Computed values

tetragonal Y9Sb5O5 in P4/n, No. 85 / r²SCAN+rVV10 / E_f -2.5 eV/atom
2H-SnS2 / vdW-DF-cx / net magnetic moment μ 0.0 Bohr magnetons per atom
GdHg3 in P63/mmc, (10-10) surface / DFT-r2SCAN (remark: on (10−10), N next to Gd, H to Gd and Hg) / r2SCAN NH3* dissociation barrier 1.42 eV / dissociative adsorption barrier of gas-phase NH3 (r2SCAN) 0.72 eV / r2SCAN energy of NH3 fragments coadsorbed on neighboring sites 0.18 eV / DFT-r2SCAN transition-state energy for bond cleavage in NH3 0.723 eV
hexagonal ordered Sc1.5Ga0.5N in P6_3/mmc, No. 194 / DFT (LDA) / density 4.74 g/cc / energy relative to the most stable decomposition products 21 meV atom⁻¹ / D(EF) 0.33 per eV per atom